{"compound": "amorphous InGaZnO4 cooled from the melt at 3 K/ps", "system": "O atom (bonded to 1 Ga and 2 Zn at 1.85 to 1.93 Å), defect-free, melt-quenched sample 2", "method": "r2SCAN meta-GGA", "remark": "such values missed their lab check; a learned potential made the glass", "¹⁷O NMR quadrupolar coupling parameter C_Q [MHz]": 3.94, "EFG asymmetry parameter η": 0.53}